Simulation summary

Task: estimate the r2SCAN on HSE06 geometries result for the complex formed by a sulfur-for-oxygen substitution and fluorine at an interstitial site in m-HfO₂ (charge 0, spin 1/2, on the O site with 3 Hf at a mean 2.08 Å, about C1 symmetry) (remark: this charge is never the stable one).
Answer: net unpaired spin on all fluorine atoms combined 0.02 electrons, net unpaired spin on all hafnium atoms combined 0.04 electrons, net unpaired spin on all oxygen atoms combined 0.45 electrons and net unpaired spin on all sulfur atoms combined 0.50 electrons

Q: What does r2SCAN on HSE06 geometries give for F on O's site next to a vacancy of Mg in MgO [Fm-3m] (charge 0, spin 1/2, about C4v symmetry) (remark: HSE06, which gave the structure, may spread the hole too far)?
A: The net unpaired spin on all fluorine atoms combined is 0.00 electrons, the net unpaired spin on all magnesium atoms combined is -0.02 electrons and the net unpaired spin on all oxygen atoms combined is 1.02 electrons.

Task: estimate the DFT-HSE06 result for the complex formed by a fluorine-for-oxygen substitution and a gallium-for-tin substitution in rutile SnO₂ [P4₂/mnm, #136] (charge +1, spin 1/2, about Cs symmetry).
Answer: net unpaired spin on all fluorine atoms combined 0.00 electrons, net unpaired spin on all gallium atoms combined -0.01 electrons, net unpaired spin on all oxygen atoms combined 1.02 electrons and net unpaired spin on all tin atoms combined -0.01 electrons

Q: What does DFT-HSE06 give for the complex formed by a fluorine-for-nitrogen substitution and a manganese-for-gallium substitution in alpha-GaN (charge +2, spin 2, about Cs symmetry)?
A: The net unpaired spin on all fluorine atoms combined is 0.05 electrons, the net unpaired spin on all gallium atoms combined is 0.08 electrons, the net unpaired spin on all manganese atoms combined is 3.88 electrons and the net unpaired spin on all nitrogen atoms combined is -0.02 electrons.

Task: estimate the DFT-HSE06 result for the complex formed by a monovacancy and fluorine at an interstitial site in Ge-I (at the measured lattice, charge -1, spin 1, about Cs symmetry) (remark: the ground state is unsure; probably depends on the cell's size).
Answer: net unpaired spin on all fluorine atoms combined 0.06 electrons and net unpaired spin on all germanium atoms combined 1.95 electrons

Task: estimate the DD-PBE0 on HSE06 geometries result for the complex formed by a magnesium-for-indium substitution and fluorine at an interstitial site in cubic In₂O₃ (charge -1, spin 1/2, on the In site with 6 O at a mean 2.18 Å, about C1 symmetry) (remark: a lower, rearranged state exists).
Answer: net unpaired spin on all fluorine atoms combined 0.05 electrons, net unpaired spin on all indium atoms combined -0.01 electrons, net unpaired spin on all magnesium atoms combined 0.00 electrons and net unpaired spin on all oxygen atoms combined 0.97 electrons

Task: estimate the r2SCAN on HSE06 geometries result for the complex formed by a fluorine-for-oxygen substitution and a strontium-for-lanthanum substitution in A-type La₂O₃ (charge +1, spin 1/2, on the O site with 6 La at a mean 2.73 Å, about C1 symmetry) (remark: a lower, rearranged state exists).
Answer: net unpaired spin on all fluorine atoms combined 0.00 electrons, net unpaired spin on all lanthanum atoms combined -0.02 electrons, net unpaired spin on all oxygen atoms combined 1.02 electrons and net unpaired spin on all strontium atoms combined 0.00 electrons